Relaxed structures from a DFT study of Be on Al's site at the Al core of the 30° Shockley partial in AlSb (F-43m)

They can include metastable forms and reference structures, such as a clean host or a free molecule. Learned potentials proposed many of the starting structures, and made any amorphous part.

The defect in the dipole's cell (Al287BeSb288, charge -1), relaxed in r2SCAN:
576
Lattice="23.3494 -21.4254 1.0394 22.1577 21.4254 -0.9375 0 0 17.4789" pbc="T T T"
Sb 13.607 10.252 -0.4
Al 16.15 11.133 -0.262
Al 31.297 11.138 -0.329
Sb 18.73 6.683 -0.212
Sb 26.31 6.667 -0.178
Al 21.26 7.563 -0.176
Al 28.826 7.552 -0.237
Sb 21.229 10.238 -0.19
Sb 28.792 10.226 -0.241
Al 23.755 11.124 -0.184
Sb 16.18 13.815 -0.234
Al 18.72 14.701 -0.156
Al 26.274 14.69 -0.179
Al 18.802 4.01 -0.14
Al 26.385 3.993 -0.118
Sb 23.755 13.8 -0.146
Sb 18.79 17.378 -0.063
Sb 26.299 17.366 -0.095
Al 24.001 0.428 0.039
Al 16.576 0.455 0.046
Al 21.329 18.288 -0.036
Sb 14.12 -0.49 0.135
Al 14.146 -3.173 0.299
Al 29.253 -3.134 0.252
Sb 31.904 -7.562 0.421
Sb 34.461 -3.909 0.416
Al 11.689 -6.871 0.501
Al 34.434 -6.614 0.524
Sb 11.714 -4.239 0.508
Sb 9.138 -7.632 0.643
Al 6.644 -3.148 0.773
Al 37.021 -3.062 0.91
Sb 6.697 -0.455 0.932
Al 4.248 0.495 1.045
Sb 44.9 -0.457 1.166
Al 42.401 0.456 1.232
Sb 4.605 3.15 1.318
Sb 37.195 -0.402 1.366
Al 7.172 4.02 1.393
Sb 7.23 6.698 1.493
Al 37.582 4.083 1.616
Sb 37.627 6.744 1.656
Al 9.78 7.551 1.701
Sb 12.44 3.074 1.825
Sb 35.074 3.259 1.81
Al 32.589 7.617 1.805
Sb 32.572 10.279 1.832
Al 12.334 11.173 1.761
Sb 14.909 6.684 1.867
Sb 30.095 6.677 1.939
Sb 17.428 10.247 1.936
Sb 10.437 -0.67 1.997
Al 14.968 4.005 1.951
Al 30.158 3.999 2.004
Sb 22.526 6.67 2.017
Al 17.447 7.569 1.96
Al 25.048 7.555 2.007
Sb 25.013 10.229 1.997
Al 19.962 11.131 1.993
Al 27.533 11.113 1.953
Sb 19.977 13.808 2.032
Sb 27.522 13.786 1.988
Sb 32.74 -0.454 2.119
Sb 20.077 3.111 2.068
Sb 27.653 3.103 2.069
Al 22.599 3.996 2.081
Al 22.505 14.701 2.05
Sb 22.559 17.377 2.142
Al 25.083 18.286 2.118
Sb 25.301 -0.467 2.218
Al 20.242 0.44 2.242
Al 27.81 0.429 2.179
Sb 25.462 -11.085 2.339
Sb 17.733 -0.454 2.291
Al 12.823 0.447 2.252
Sb 20.405 -18.29 2.395
Al 22.922 -17.37 2.356
Sb 22.997 -14.7 2.431
Al 25.511 -13.75 2.439
Al 20.543 -10.266 2.43
Al 23.023 -6.73 2.395
Sb 22.933 -4.044 2.366
Al 17.884 -3.129 2.401
Al 25.446 -3.141 2.374
Al 17.981 -13.799 2.5
Sb 18.007 -11.13 2.525
Al 28.005 -10.276 2.516
Sb 20.486 -7.587 2.462
Sb 28.06 -7.593 2.489
Al 15.429 -6.712 2.548
Sb 15.381 -4.035 2.498
Sb 30.558 -4.017 2.478
Al 33.083 -3.08 2.531
Al 30.585 -6.696 2.578
Al 10.402 -3.285 2.62
Al 35.054 0.72 2.618
Sb 33.157 -11.177 2.688
Al 12.943 -10.292 2.675
Sb 12.926 -7.628 2.711
Sb 35.711 -7.554 2.74
Al 7.875 -6.757 2.842
Sb 7.886 -4.092 2.906
Al 38.26 -6.699 2.98
Al 8.163 0.461 3.001
Sb 38.323 -4.019 3.07
Al 40.885 -3.139 3.17
Sb 3.08 -0.456 3.237
Al 0.588 0.468 3.3
Sb 41.152 -0.469 3.398
Al 38.654 0.404 3.503
Sb 8.499 3.087 3.561
Sb 38.805 3.105 3.751
Al 11.076 3.914 3.942
Sb 11.071 6.618 3.916
Al 36.372 7.611 3.86
Al 33.869 4.179 4.006
Sb 33.832 6.818 3.997
Al 13.605 7.555 4.029
Sb 13.607 10.25 3.971
Al 31.313 11.137 4.037
Al 28.834 7.565 4.128
Sb 28.799 10.238 4.127
Al 16.147 11.138 4.109
Sb 16.171 13.823 4.14
Sb 16.256 3.112 4.178
Sb 31.426 3.106 4.176
Al 18.793 3.999 4.234
Al 26.387 3.994 4.247
Sb 18.724 6.675 4.16
Sb 26.32 6.67 4.189
Al 21.255 7.56 4.195
Sb 21.23 10.237 4.179
Al 23.756 11.126 4.186
Sb 23.766 13.804 4.222
Al 18.711 14.703 4.22
Al 26.288 14.698 4.19
Al 31.518 0.408 4.329
Sb 23.875 3.104 4.274
Sb 18.771 17.379 4.319
Sb 26.341 17.379 4.271
Al 21.307 18.286 4.34
Sb 21.539 -0.467 4.412
Sb 29.018 -0.464 4.41
Al 16.411 0.447 4.443
Al 24.04 0.431 4.393
Sb 24.164 -18.281 4.535
Al 26.696 -17.363 4.546
Al 21.67 -3.143 4.54
Al 19.148 -17.392 4.596
Sb 26.768 -14.687 4.623
Al 21.739 -13.812 4.624
Al 24.298 -10.273 4.601
Sb 24.253 -7.591 4.631
Al 19.223 -6.702 4.641
Sb 19.154 -4.026 4.582
Sb 26.726 -4.031 4.585
Al 29.249 -3.129 4.627
Sb 13.88 -0.471 4.562
Sb 19.219 -14.714 4.671
Al 29.308 -13.815 4.707
Sb 21.759 -11.137 4.654
Sb 29.334 -11.135 4.71
Al 16.74 -10.259 4.719
Sb 16.706 -7.588 4.717
Al 26.779 -6.709 4.66
Al 14.103 -3.143 4.673
Sb 14.227 -11.159 4.825
Al 31.877 -10.253 4.842
Sb 31.908 -7.558 4.787
Sb 34.479 -3.907 4.78
Al 11.63 -6.698 4.878
Al 34.442 -6.614 4.889
Sb 11.593 -4 4.892
Sb 9.132 -7.619 5.012
Al 6.709 -3.153 5.138
Sb 6.974 -0.469 5.242
Al 35.115 0.719 5.234
Al 37.062 -3.097 5.259
Al 4.444 0.465 5.375
Sb 44.821 -0.457 5.561
Al 42.323 0.456 5.639
Sb 37.431 -0.471 5.715
Sb 4.634 3.138 5.674
Al 7.191 4.01 5.742
Sb 7.243 6.691 5.849
Al 37.607 4.084 5.956
Sb 37.633 6.745 6.025
Sb 35.117 3.235 6.134
Al 9.788 7.552 6.062
Al 12.333 11.175 6.128
Sb 12.399 3.048 6.218
Sb 14.897 6.665 6.242
Al 32.583 7.628 6.208
Sb 32.572 10.287 6.215
Al 14.945 3.98 6.331
Al 30.148 4.006 6.342
Sb 30.09 6.683 6.308
Al 17.437 7.558 6.329
Sb 17.424 10.238 6.303
Al 27.532 11.109 6.324
Sb 20.084 3.109 6.434
Sb 27.644 3.105 6.439
Al 22.605 3.996 6.449
Sb 22.529 6.67 6.384
Al 25.051 7.554 6.373
Sb 25.013 10.227 6.366
Al 19.959 11.125 6.361
Sb 19.98 13.803 6.397
Sb 27.517 13.78 6.364
Al 22.508 14.7 6.415
Sb 32.96 -0.392 6.472
Sb 22.568 17.377 6.501
Al 25.092 18.292 6.472
Sb 17.763 -0.46 6.592
Sb 25.27 -0.467 6.61
Al 20.265 0.438 6.572
Al 27.769 0.431 6.581
Al 22.909 -17.38 6.731
Sb 22.925 -4.026 6.749
Sb 20.386 -18.292 6.769
Sb 22.986 -14.706 6.809
Al 25.515 -13.806 6.818
Sb 25.538 -11.132 6.833
Al 20.508 -10.252 6.847
Sb 20.472 -7.578 6.84
Al 22.997 -6.702 6.813
Sb 15.384 -4.042 6.839
Sb 30.586 -3.991 6.843
Al 17.886 -3.134 6.755
Al 25.445 -3.139 6.751
Al 12.667 0.429 6.805
Al 17.985 -13.801 6.871
Sb 17.987 -11.131 6.906
Al 28.073 -10.257 6.897
Sb 28.076 -7.574 6.865
Al 15.434 -6.716 6.902
Al 30.609 -6.676 6.947
Al 33.117 -3.043 6.888
Al 12.945 -10.295 7.009
Sb 12.93 -7.633 7.005
Sb 33.156 -11.177 7.052
Sb 35.707 -7.552 7.113
Al 7.87 -6.767 7.221
Al 10.376 -3.28 7.195
Sb 7.864 -4.106 7.313
Al 38.253 -6.694 7.362
Sb 38.304 -4.013 7.468
Sb 3.126 -0.448 7.53
Al 40.864 -3.129 7.554
Al 0.627 0.466 7.617
Al 8.002 0.489 7.558
Sb 10.37 -0.662 7.81
Sb 41.058 -0.453 7.822
Al 38.552 0.478 7.964
Sb 8.46 3.118 7.953
Sb 38.787 3.151 8.136
Al 36.367 7.616 8.229
Al 11.053 3.93 8.324
Al 33.869 4.057 8.349
Sb 11.061 6.629 8.289
Sb 13.604 10.252 8.34
Sb 33.856 6.729 8.355
Al 13.6 7.558 8.399
Al 31.3 11.137 8.411
Sb 16.278 3.112 8.544
Sb 31.392 3.134 8.534
Sb 18.73 6.682 8.528
Al 28.827 7.553 8.502
Sb 21.229 10.238 8.549
Sb 28.794 10.226 8.499
Al 16.148 11.132 8.477
Sb 16.18 13.815 8.506
Al 31.605 0.469 8.616
Sb 23.871 3.102 8.647
Al 18.803 4.008 8.599
Al 26.385 3.994 8.621
Sb 26.311 6.667 8.561
Al 21.26 7.563 8.563
Al 23.755 11.124 8.555
Sb 23.755 13.8 8.594
Al 18.72 14.701 8.584
Al 26.274 14.69 8.561
Sb 26.299 17.366 8.644
Sb 29.097 -0.453 8.745
Sb 18.79 17.378 8.677
Al 21.329 18.288 8.704
Sb 21.49 -0.459 8.797
Al 24.002 0.429 8.778
Al 16.576 0.454 8.786
Sb 24.174 -18.284 8.898
Al 26.71 -17.379 8.908
Al 21.652 -3.133 8.922
Sb 14.12 -0.49 8.875
Al 19.148 -17.389 8.977
Sb 19.216 -14.712 9.047
Sb 26.78 -14.705 9
Al 21.737 -13.817 9.007
Sb 21.757 -11.141 9.036
Al 24.285 -10.258 9.034
Sb 24.264 -7.581 9.012
Al 19.204 -6.695 9.024
Al 26.792 -6.698 9.038
Sb 19.135 -4.019 8.956
Sb 26.739 -4.02 8.955
Al 14.147 -3.173 9.039
Al 29.267 -3.122 8.992
Al 29.322 -13.831 9.071
Sb 29.352 -11.147 9.095
Al 16.718 -10.257 9.101
Sb 16.686 -7.584 9.093
Sb 14.198 -11.139 9.198
Al 31.889 -10.257 9.217
Sb 31.906 -7.561 9.161
Al 11.69 -6.871 9.24
Sb 11.715 -4.24 9.248
Sb 34.462 -3.909 9.155
Al 34.437 -6.614 9.263
Sb 9.139 -7.632 9.382
Al 6.644 -3.147 9.513
Al 37.022 -3.063 9.65
Sb 6.696 -0.454 9.672
Al 4.248 0.495 9.786
Sb 44.901 -0.457 9.907
Al 42.401 0.453 9.973
Sb 37.194 -0.403 10.107
Sb 4.604 3.152 10.064
Al 7.173 4.018 10.134
Sb 7.231 6.696 10.237
Al 37.581 4.081 10.357
Sb 37.624 6.743 10.397
Al 9.782 7.551 10.441
Al 32.59 7.618 10.546
Al 12.333 11.173 10.502
Sb 12.44 3.074 10.564
Sb 35.073 3.259 10.55
Sb 14.909 6.683 10.607
Sb 32.574 10.279 10.572
Sb 10.437 -0.67 10.736
Al 14.968 4.005 10.691
Al 30.159 4.001 10.744
Sb 30.096 6.678 10.679
Al 17.447 7.569 10.699
Al 25.048 7.555 10.747
Sb 17.427 10.247 10.675
Sb 25.014 10.229 10.736
Al 19.961 11.131 10.732
Al 27.533 11.113 10.692
Sb 27.522 13.786 10.727
Sb 20.077 3.109 10.808
Sb 27.653 3.105 10.809
Al 22.599 3.996 10.821
Sb 22.526 6.67 10.756
Sb 19.977 13.808 10.771
Al 22.505 14.701 10.79
Sb 32.74 -0.453 10.859
Al 27.812 0.431 10.92
Sb 22.559 17.377 10.882
Al 25.083 18.286 10.857
Sb 17.733 -0.454 11.031
Sb 25.302 -0.464 10.959
Al 12.823 0.447 10.992
Al 20.242 0.438 10.985
Sb 20.402 -18.293 11.136
Al 22.922 -17.381 11.1
Sb 22.93 -4.024 11.116
Al 17.884 -3.129 11.145
Al 25.451 -3.137 11.122
Sb 22.992 -14.709 11.185
Al 17.979 -13.804 11.249
Al 25.521 -13.814 11.196
Sb 25.537 -11.14 11.24
Al 20.507 -10.253 11.233
Sb 20.474 -7.578 11.206
Sb 28.067 -7.585 11.243
Al 22.999 -6.7 11.198
Sb 15.381 -4.035 11.239
Sb 30.561 -4.013 11.22
Sb 17.985 -11.134 11.275
Al 28.07 -10.265 11.274
Al 15.429 -6.712 11.292
Al 30.597 -6.692 11.322
Al 33.086 -3.078 11.272
Sb 33.153 -11.177 11.434
Al 12.946 -10.292 11.418
Al 10.402 -3.285 11.359
Al 35.055 0.72 11.36
Sb 12.926 -7.628 11.451
Sb 35.711 -7.554 11.481
Al 7.876 -6.757 11.581
Sb 7.886 -4.092 11.645
Al 38.26 -6.699 11.72
Al 8.163 0.461 11.741
Sb 38.323 -4.019 11.81
Al 40.885 -3.139 11.91
Sb 3.08 -0.457 11.978
Al 0.588 0.467 12.042
Sb 41.152 -0.47 12.139
Al 38.654 0.404 12.244
Sb 8.499 3.086 12.302
Sb 38.805 3.104 12.491
Al 36.373 7.611 12.603
Al 11.076 3.914 12.681
Al 33.87 4.179 12.747
Sb 11.071 6.618 12.656
Sb 33.832 6.818 12.737
Sb 13.606 10.25 12.711
Al 13.605 7.555 12.768
Al 16.146 11.138 12.849
Al 31.313 11.137 12.777
Sb 16.256 3.112 12.917
Sb 31.426 3.106 12.916
Sb 18.724 6.675 12.899
Sb 26.32 6.67 12.928
Al 21.255 7.56 12.934
Al 28.834 7.565 12.868
Sb 21.23 10.237 12.918
Sb 28.799 10.238 12.866
Al 23.756 11.126 12.925
Sb 16.171 13.822 12.88
Al 26.288 14.698 12.929
Sb 23.875 3.104 13.014
Al 18.793 3.999 12.974
Al 26.386 3.994 12.988
Sb 23.766 13.804 12.962
Al 18.711 14.702 12.959
Sb 26.341 17.378 13.01
Al 24.04 0.432 13.136
Al 31.518 0.408 13.069
Sb 18.771 17.379 13.059
Al 21.307 18.286 13.08
Sb 21.538 -0.466 13.158
Sb 29.018 -0.464 13.151
Al 16.411 0.447 13.184
Sb 24.164 -18.282 13.281
Al 19.148 -17.392 13.339
Al 26.697 -17.364 13.298
Sb 19.155 -4.026 13.326
Sb 26.727 -4.031 13.33
Al 21.67 -3.143 13.301
Sb 13.88 -0.471 13.302
Sb 19.22 -14.714 13.416
Sb 26.767 -14.689 13.397
Al 21.74 -13.812 13.385
Sb 21.759 -11.137 13.417
Sb 24.254 -7.591 13.394
Al 19.223 -6.701 13.402
Al 26.78 -6.709 13.42
Al 14.103 -3.143 13.414
Al 29.249 -3.129 13.371
Al 29.308 -13.816 13.45
Sb 29.334 -11.136 13.485
Al 16.741 -10.259 13.481
Al 24.299 -10.273 13.464
Sb 16.706 -7.588 13.461
Sb 31.909 -7.558 13.533
Sb 34.48 -3.907 13.521
Sb 14.228 -11.159 13.571
Al 31.876 -10.254 13.594
Al 11.63 -6.699 13.618
Al 34.442 -6.614 13.63
Sb 11.593 -4 13.632
Sb 9.132 -7.619 13.751
Al 6.709 -3.154 13.877
Al 37.063 -3.096 13.999
Sb 6.975 -0.471 13.981
Al 35.115 0.719 13.975
Al 4.445 0.463 14.116
Sb 44.821 -0.457 14.302
Al 42.324 0.459 14.38
Sb 4.635 3.135 14.42
Sb 37.431 -0.47 14.456
Al 7.191 4.011 14.483
Sb 7.241 6.691 14.593
Al 37.609 4.085 14.697
Sb 37.635 6.746 14.767
Al 9.786 7.551 14.803
Sb 35.118 3.236 14.875
Al 32.582 7.627 14.948
Al 12.334 11.175 14.87
Sb 12.399 3.048 14.957
Sb 14.897 6.665 14.981
Sb 30.089 6.682 15.048
Sb 17.424 10.239 15.042
Sb 32.57 10.286 14.955
Al 14.945 3.98 15.07
Al 30.147 4.005 15.082
Sb 22.529 6.671 15.124
Al 17.437 7.558 15.068
Al 25.05 7.554 15.113
Sb 25.013 10.227 15.105
Al 19.96 11.125 15.1
Al 27.532 11.109 15.063
Sb 19.98 13.803 15.136
Sb 27.517 13.78 15.103
Sb 32.959 -0.394 15.212
Sb 20.083 3.111 15.174
Sb 27.643 3.104 15.179
Al 22.604 3.996 15.189
Al 22.508 14.699 15.154
Sb 22.568 17.376 15.24
Al 25.091 18.291 15.212
Sb 17.762 -0.46 15.332
Al 20.264 0.44 15.315
Al 27.767 0.429 15.322
Sb 25.269 -0.47 15.35
Sb 20.388 -18.289 15.511
Al 22.91 -17.368 15.475
Sb 22.93 -4.048 15.499
Al 17.887 -3.134 15.499
Al 25.44 -3.143 15.499
Al 12.667 0.429 15.544
Sb 22.992 -14.698 15.563
Al 17.987 -13.796 15.619
Al 25.506 -13.741 15.575
Al 20.545 -10.265 15.649
Sb 20.484 -7.586 15.584
Sb 28.07 -7.581 15.618
Al 15.435 -6.717 15.646
Al 23.022 -6.731 15.615
Sb 15.384 -4.041 15.579
Sb 30.584 -3.994 15.584
Al 33.114 -3.045 15.629
Sb 18.008 -11.128 15.656
Sb 25.46 -11.078 15.734
Al 28.009 -10.268 15.653
Sb 12.929 -7.633 15.746
Al 30.599 -6.68 15.69
Sb 33.158 -11.178 15.798
Al 12.943 -10.295 15.751
Sb 35.707 -7.552 15.853
Al 10.376 -3.28 15.934
Al 7.87 -6.767 15.961
Al 38.253 -6.694 16.102
Sb 7.864 -4.106 16.052
Sb 38.304 -4.012 16.208
Al 40.864 -3.128 16.293
Sb 3.125 -0.45 16.269
Al 8.003 0.489 16.297
Al 0.627 0.469 16.356
Sb 10.37 -0.662 16.549
Sb 41.059 -0.452 16.561
Al 38.554 0.482 16.704
Sb 8.46 3.118 16.693
Sb 38.794 3.157 16.876
Sb 11.061 6.628 17.028
Al 36.367 7.616 16.968
Al 11.053 3.93 17.064
Al 33.867 4.055 17.088
Sb 33.855 6.727 17.094
Al 13.6 7.557 17.138
Sb 16.277 3.113 17.283
Sb 31.39 3.13 17.274
Al 31.6 0.465 17.355
Sb 23.871 3.102 17.387
Sb 21.49 -0.461 17.536
Sb 29.093 -0.462 17.484
Sb 24.175 -18.283 17.637
Al 26.708 -17.367 17.647
Al 19.154 -17.373 17.716
Sb 26.771 -14.697 17.739
Al 21.748 -13.747 17.747
Sb 19.138 -4.022 17.696
Sb 26.73 -4.043 17.694
Al 21.655 -3.136 17.661
Sb 19.236 -14.696 17.787
Al 29.31 -13.823 17.811
Sb 21.925 -11.084 17.775
Sb 29.34 -11.141 17.835
Al 16.722 -10.26 17.84
Be 24.279 -10.254 17.773
Sb 24.266 -7.759 17.752
Sb 16.689 -7.585 17.832
Al 19.212 -6.701 17.764
Al 26.73 -6.731 17.777
Sb 14.199 -11.139 17.937
Al 31.877 -10.258 17.956
